r2SCAN run on K₄MgCdSn₂ (P6̄m2, No. 187) finished: mean Bader basin volume V_Bader of K = 25.5 Å3, mean Bader basin volume V_Bader of Mg = 17.9 Å3, mean Bader basin volume V_Bader of Cd = 40.0 Å3, mean Bader basin volume V_Bader of Sn = 64.7 Å3
r2SCAN+rVV10 run on Rb3AsSe16 (Fd-3) finished: mean Bader basin volume V_Bader of Rb = 27.4 Å3, mean Bader basin volume V_Bader of As = 16.7 Å3, mean Bader basin volume V_Bader of Se = 29.9 Å3
r2SCAN run on HfRhIrIn (I4̄m2, No. 119) finished: mean Bader basin volume V_Bader of Hf = 12.3 Å3, mean Bader basin volume V_Bader of Rh = 18.2 Å3, mean Bader basin volume V_Bader of Ir = 21.5 Å3, mean Bader basin volume V_Bader of In = 14.9 Å3
r2SCAN run on Ba₄Sr₂Ca₅ (Pbam, No. 55) finished: mean Bader basin volume V_Bader of Ba = 48.1 Å3, mean Bader basin volume V_Bader of Sr = 45.4 Å3, mean Bader basin volume V_Bader of Ca = 61.7 Å3
r2SCAN run on 2H-LiNbS₂ (P6₃/mmc, No. 194) finished: mean Bader basin volume V_Bader of Li = 3.4 Å3, mean Bader basin volume V_Bader of Nb = 13.5 Å3, mean Bader basin volume V_Bader of S = 23.2 Å3
r2SCAN+rVV10 run on FrKTe₄ (P4/mmm, No. 123) finished: mean Bader basin volume V_Bader of Fr = 44.0 Å3, mean Bader basin volume V_Bader of K = 22.8 Å3, mean Bader basin volume V_Bader of Te = 41.5 Å3
r2SCAN run on Ag₅Au (P4/mmm, No. 123) finished: mean Bader basin volume V_Bader of Ag = 17.0 Å3, mean Bader basin volume V_Bader of Au = 19.0 Å3
r2SCAN+U+rVV10 run on Tl₂InCrBr₆ (P2₁/c, No. 14) finished: mean Bader basin volume V_Bader of Tl = 31.5 Å3, mean Bader basin volume V_Bader of In = 26.0 Å3, mean Bader basin volume V_Bader of Cr = 10.5 Å3, mean Bader basin volume V_Bader of Br = 35.1 Å3
r2SCAN run on Cu₈AgAl₄ (Pmm2, No. 25) finished: mean Bader basin volume V_Bader of Cu = 14.8 Å3, mean Bader basin volume V_Bader of Ag = 20.5 Å3, mean Bader basin volume V_Bader of Al = 8.3 Å3
r2SCAN run on Ta3VW2 (P4/mmm) finished: mean Bader basin volume V_Bader of Ta = 16.2 Å3, mean Bader basin volume V_Bader of V = 13.1 Å3, mean Bader basin volume V_Bader of W = 19.2 Å3
r2SCAN run on Sr₂Rh₃PtAs₄ (P4̄m2, No. 115) finished: mean Bader basin volume V_Bader of Sr = 17.4 Å3, mean Bader basin volume V_Bader of Rh = 19.3 Å3, mean Bader basin volume V_Bader of Pt = 22.1 Å3, mean Bader basin volume V_Bader of As = 19.0 Å3
r2SCAN run on Sr5Ge2 (C2/c) finished: mean Bader basin volume V_Bader of Sr = 26.6 Å3, mean Bader basin volume V_Bader of Ge = 58.8 Å3
r2SCAN run on Fe2Co3 (R-3m) finished: mean Bader basin volume V_Bader of Fe = 10.9 Å3, mean Bader basin volume V_Bader of Co = 11.6 Å3
r2SCAN run on Ba2PdGa7 (P-4m2) finished: mean Bader basin volume V_Bader of Ba = 25.9 Å3, mean Bader basin volume V_Bader of Pd = 23.0 Å3, mean Bader basin volume V_Bader of Ga = 20.8 Å3
r2SCAN run on La₂ON (R3̄m, No. 166) finished: mean Bader basin volume V_Bader of La = 20.4 Å3, mean Bader basin volume V_Bader of O = 14.2 Å3, mean Bader basin volume V_Bader of N = 15.9 Å3
r2SCAN run on W5Mo4Cr (P4/mmm) finished: mean Bader basin volume V_Bader of W = 16.6 Å3, mean Bader basin volume V_Bader of Mo = 14.9 Å3, mean Bader basin volume V_Bader of Cr = 11.3 Å3